Calculated properties

crystal  symmetry  functional  lattice parameter along the a axis [angstrom]  c lattice constant [angstrom]
Ca<sub>3</sub>Pd<sub>9</sub>B<sub>2</sub>Ge  P-3  r2SCAN  5.806  8.739